- MnFe3B4 (space group Pmm2), neutral O interstitial, 32-atom cell, from the pure elements: DFT (PBEsol) defect formation enthalpy ΔH_f 3.45 eV
- TiTaMoIr (space group F-43m), (110) surface, 4.4 Å film: HSE06 hybrid DFT (remark: doubtful: it includes the strain energy of another functional's geometry) surface formation energy 2.89 J/m^2
- orthorhombic ZnIn2Se2S2 (space group Cmm2): HSE06 hybrid DFT electron effective mass 0.18 m0
- tetragonal Au2AgAlTe4 (space group I-42m), manganese dopant on a gold site (Mn_Au), 1 in 8: DFT (PBEsol) substitution energy E_sub -0.01 eV
- Fe4NiGa2 (space group R-3m), neutral Ga vacancy, 28-atom cell: r2SCAN meta-GGA electronic DOS in a window of about ±0.4 eV centered on the Fermi energy 0.659 states/eV per atom, electron spin polarization in an energy window around E_F -41.97 %, net spin magnetic moment per cell 41.41 Bohr magnetons, largest on-site spin moment 2.861 Bohr magnetons
- hexagonal Ba2Ga3Si (space group P-6m2), neutral vacant gallium site (Va_Ga) (site 1 of 3), 24-atom cell, from the pure elements: HSE06 hybrid DFT (remark: doubtful: it includes the strain energy of another functional's geometry) defect formation enthalpy ΔH_f 1.59 eV
- A15 V3Au, germanium dopant on a gold site (Ge_Au), 1 in 8: MS-PBEl electronic DOS in a window of about ±0.4 eV centered on the Fermi energy 1.205 states/eV per atom
- L10 AuCu (space group P4/mmm), vanadium dopant on a gold site, 1 in 16: optPBE-vdW electronic DOS in a window of about ±0.4 eV centered on the Fermi energy 0.360 states/eV per atom, electron spin polarization in an energy window around E_F 10.25 %, net spin magnetic moment per cell 2.903 Bohr magnetons, largest on-site spin moment 2.063 Bohr magnetons
- Mn2CoO6 (space group C2/m), sheet, 2 layers: rVV10 (remark: not the ground state) E_vac − E_F 7.87 eV
- Al6PAsSb4 (space group P1), neutral Al-on-P antisite, 48-atom cell, from the pure elements: DFT-LDA (remark: doubtful: it includes the strain energy of another functional's geometry) defect formation enthalpy ΔH_f 2.91 eV
- tetragonal LaRhSn3 (space group I4mm), neutral vacant tin site (Va_Sn) (9-fold site), 25-atom cell: DFT (PBEsol) electronic DOS in a window of about ±0.4 eV centered on the Fermi energy 0.409 states/eV per atom
- Nb2PtSi2 (space group C2/m), Au substituting for Pt, 1 in 6: SevenNet-0 (machine-learned potential) substitution energy E_sub 1.49 eV